DFT results

baddeleyite-type HfO2, magnesium–tantalum defect pair (Mg_Hf–Ta_Hf), charge 0, spin 1/2, about C1 symmetry, nucleus: Ta with 7 O at 1.88 to 2.27 Å, part of the defect, 3.72 Å from the atom with the most spin
functional: DD-PBE0 on HSE06 geometries
remark: this charge is never the stable one
atomic spin population (Voronoi partitioning): -0.001 electrons